Simulation summary

Task: estimate the evGW0@r2SCAN result for SrCu6F8 (R-3) (+2.25% biaxial strain in the (0001) plane, other dimensions held).
Answer: calculated VBM–CBM gap 1.9 eV

Q: What does hybrid DFT (HSE06) give for IrCoPb2 (P4/mmm, tetragonal)?
A: The calculated VBM–CBM gap is 0.0 eV.

Q: What does optB88-vdW give for Ta3W2 (C2/m, monoclinic)?
A: The calculated VBM–CBM gap is 0.0 eV.

Task: estimate the M06-SX result for TaPdCuIn (F-43m, cubic).
Answer: calculated VBM–CBM gap 0.0 eV

Task: estimate the CAM-B3LYP result for MgIn2SnAs4 (P1, triclinic).
Answer: calculated VBM–CBM gap 2.9 eV

Q: What does HISS give for MgGe2Sn2O5 (Cm, monoclinic) (constrained to the MgCd2Sn2O5 lattice) (remark: doubtful: a control may not isolate what it is meant to, or may not be quite as described)?
A: The calculated VBM–CBM gap is 2.4 eV.

Q: What does DFT (r2SCAN) give for Cd3Hg2Se5 (Imm2)?
A: The calculated VBM–CBM gap is 0.2 eV.

Task: estimate the r2SCAN+D3(BJ) result for SnGe2SSe5 (Cm, monoclinic) (biaxially strained by +0.8% in the (001) plane).
Answer: calculated VBM–CBM gap 0.5 eV

Q: What does MS-PBEl give for Pd2AuSn4 (R-3m, rhombohedral) (pressure: 2.5 GPa)?
A: The calculated VBM–CBM gap is 0.0 eV.

Q: What does GW (G0W0@HSE06) give for HfGeO4 (C2/m)?
A: The calculated VBM–CBM gap is 6.3 eV.

Q: What does hybrid DFT (HSE06) give for Cu3AuSn6 (R-3m, rhombohedral)?
A: The calculated VBM–CBM gap is 0.0 eV.

Q: What does hybrid DFT (HSE06) give for TiRu4NiAl2 (R-3m)?
A: The calculated VBM–CBM gap is 0.0 eV.